* Nb$_2$InO$_6$ [P4$_2$/mnm, #136]: r2SCAN, from the Fermi surface average plasma frequency ω$_p$ 0.34 eV
* WBaS$_4$ [I4$_1$/a, #88]: the Bethe-Salpeter equation (on r2SCAN's bands) BSE binding energy of the lowest singlet exciton 0.666 eV, singlet–triplet energy gap ΔE$_{ST}$ 170.1 meV, f$_{osc}$ (first bright exciton, optimal polarization) 1.5 per nm³, total oscillator strength f$_{tot}$ of the first bright exciton 0.51 per nm³, energy of the first non-dark singlet exciton relative to the lowest singlet 189 meV, offset of the lowest optically bright exciton above S$_1$ 189 meV